Simulation summary

- zinc metatitanate (ZnTiO3) (space group P-1, No. 2), (010) slab, 9.7 Å thick: LDA surface energy 0.70 J/m²